First-principles data

HSE06 predicts that B at an interstitial site in diamond cubic Si (energetically preferred configuration in each charge state) has a ΔE_form at ε_vol = -1.5% (hydrostatic), q = -1, E_F at VBM of 8 meV, a ΔE_form at ε_vol = +1.5% (hydrostatic), q = -1, E_F at VBM of -11 meV, a ΔE_f at -2% biaxial strain in the (001) plane, lowest-energy defect orientation, q = -1, E_F = E_VBM of -165 meV, a ΔE_f at +2% biaxial strain in the (001) plane, lowest-energy defect orientation, q = -1, E_F = E_VBM of -270 meV, a strain-induced shift in formation energy for the lowest-energy defect orientation, uniaxial stress along [110], -1% strain, q = -1, E_F = E_VBM of -153 meV and a strain-induced shift in formation energy for the lowest-energy defect orientation, uniaxial stress along [110], +1% strain, q = -1, E_F = E_VBM of -153 meV.
HSE06 gives H at an interstitial site complexed with a C antisite on the Si site in 4H-SiC (energetically preferred configuration in each charge state) (remark: not checked against measurements) a ΔE_form at ε_vol = -1.5% (hydrostatic), q = +1, E_F at VBM of -81 meV, a ΔE_form at ε_vol = +1.5% (hydrostatic), q = +1, E_F at VBM of 77 meV, a strain-induced shift in formation energy under -2% in-plane biaxial strain on (001), q = +1, E_F = E_VBM of -8 meV, a strain-induced shift in formation energy under +2% in-plane biaxial strain on (001), q = +1, E_F = E_VBM of 114 meV, a strain-induced shift in formation energy for the lowest-energy defect orientation, uniaxial stress along [100], -1% strain, q = +1, E_F = E_VBM of -49 meV and a strain-induced shift in formation energy for the lowest-energy defect orientation, uniaxial stress along [100], +1% strain, q = +1, E_F = E_VBM of -10 meV.
HSE06 predicts that H at an interstitial site complexed with H at an interstitial site in m-HfO₂ (energetically preferred configuration in each charge state) (remark: the pair may not be bound; not checked against measurements) has a ΔE_form at ε_vol = -1.5% (hydrostatic), q = +2, E_F at VBM of 12 meV, a ΔE_form at ε_vol = +1.5% (hydrostatic), q = +2, E_F at VBM of -59 meV, a strain-induced shift in formation energy under -2% in-plane biaxial strain on (001), q = +2, E_F = E_VBM of 92 meV, a strain-induced shift in formation energy under +2% in-plane biaxial strain on (001), q = +2, E_F = E_VBM of -161 meV, a formation energy relative to the unstrained crystal at -1% strain under [100] uniaxial stress, charge +2, Fermi energy at the valence band edge of -47 meV and a formation energy relative to the unstrained crystal at +1% strain under [100] uniaxial stress, charge +2, Fermi energy at the valence band edge of 34 meV.